Computed values

When a neutral Cd interstitial in Mg2CdZnSe4 (space group Cm) (32-atom cell) is calculated with PBEsol, the theoretical widest gap near the Fermi level is 0.448 eV and the theoretical gap between filled and empty levels is 0.215 eV.
We ran r2SCAN on In₄NP₂As (space group Cm) and found that its formation energy is -0.20 eV/atom.